DFT results

With HSE06 with spin–orbit coupling, we obtain for conduction electrons in YAlWO<sub>6</sub> (P-31c) a Seebeck coefficient α for a doping density of 1e+18/cm³ at 600 K of -644 μV/K, a Seebeck coefficient α for a doping density of 1e+19/cm³ at 600 K of -446 μV/K, a Seebeck coefficient α for a doping density of 1e+20/cm³ at 600 K of -258 μV/K and a Seebeck coefficient α for a doping density of 1e+21/cm³ at 600 K of -116 μV/K.

With r2SCAN meta-GGA, we obtain for Sr<sub>2</sub>Cu<sub>2</sub>CoO<sub>2</sub>S<sub>2</sub> (I4/mmm) a gravimetric heat capacity at constant volume (298 K) of 0.445 J g⁻¹ K⁻¹.